Simulation summary

Q: What does HSE06 hybrid DFT give for AgMnP$_2$O$_7$ in P2$_1$/c?
A: The largest magnitude of the magnetisation integrated over one Mn-centred atomic sphere is 3.36 μ_B.

Task: estimate the r²SCAN+rVV10 result for Ac5U2S12 in C2/m.
Answer: mean Bader basin volume V$_{Bader}$ of Ac 25.4 Å^3, mean Bader basin volume V$_{Bader}$ of U 18.5 Å^3 and mean Bader basin volume V$_{Bader}$ of S 33.1 Å^3

Q: What does r2SCAN meta-GGA give for Sc$_5$SiS$_5$ in C2/m?
A: The bulk resistivity times mean free path along the axis where the product is largest is 39.2 ×10⁻¹⁶ Ω m².

Task: estimate the r2SCAN meta-GGA result for Sr$_2$PdSn$_6$ in P$\bar{3}$m1.
Answer: N(E$_F$) with SOC 0.37 per eV per atom

Task: estimate the r²SCAN+rVV10 result for Sr$_2$CaSb$_2$ in P$\bar{3}$m1.
Answer: effective mass of electrons in the (001) plane 0.48 mₑ and electron mass parallel to the c-axis 0.35 mₑ

Q: What does r2SCAN meta-GGA give for LaPd$_2$Au$_2$Zn in Cmmm?
A: The interband imaginary permittivity ε″ at 3 eV is 10 and the interband imaginary permittivity ε″ at 5 eV is 6.5.

Task: estimate the r²SCAN with spin–orbit coupling result for C22H4F8O2 in P-1.
Answer: spin-orbit-induced spin splitting in the valence band 0.00 meV, spin-splitting parameter α of the valence band 0.00 eV Å, spin-orbit-induced spin splitting in the conduction band 0.00 meV and spin-splitting coefficient α$_{CB}$ 0.00 eV Å

Task: estimate the r2SCAN meta-GGA result for La$_2$TaIr$_4$Si$_3$ in P$\bar{4}$m2.
Answer: lanthanum 5d occupation number per atom 2.2, E$_F$-referenced center of mass of the occupied La 5d partial DOS -2.88 eV, lanthanum 4f occupation number per atom 0.2, E$_F$-referenced center of mass of the occupied La 4f partial DOS -2.23 eV, tantalum 5d occupation number per atom 3.9 and E$_F$-referenced center of mass of the occupied Ta 5d partial DOS -3.09 eV